AgMo3 [R-3m], on the lattice of CoMo3 / PBE / density of states within about 0.4 eV of the Fermi level 1.054 states/eV per atom
trigonal Bi2Se [P-3m1], -0.5% equibiaxial strain in (0001) / r2SCAN+D3(BJ) / density of states within about 0.4 eV of the Fermi level 0.437 states/eV per atom / energy relative to the unstrained cell 0.247 meV/atom / mean in-plane stress, positive in tension -0.364 GPa